First-principles data

| Compound | Space group | Case | Method | Calculated band gap [eV] |
|---|---|---|---|---|
| D019 Fe3Ga | P63/mmc | +1.6% biaxial strain in the (10-10) plane, other dimensions held | DFT-HSE06 | 0.0 |